Calculated properties

Sn3S4Se2 in P-3m1 was studied in MACE-MPA-0+D3(BJ) (machine-learned potential), where its C44 equals 10.59 GPa.
The (001) surface of HfNi4As2 in P42/mnm (5.6 Å film) was studied in DFT-PBE, where its electron work function equals 4.53 eV.